First-principles data

monoclinic W6Ti (C2/m), (110) face, 4.3-Å-thick slab by DFT-r2SCAN (remark: doubtful: it includes the strain energy of another functional's geometry) -> surface energy 3.6 J/m2